First-principles data

r²SCAN on r²SCAN+rVV10 geometries run on densified vitreous SiO2, one H2 molecule, at one cell's lowest site, centred 2.99 Å from the nearest atom of the undisturbed glass, closest contact H to O 2.69 Å (remark: not checked against measurements; the glass is a bond-switching model) finished: E_sol (vs. free gas, < 0 if bound) = -0.05 eV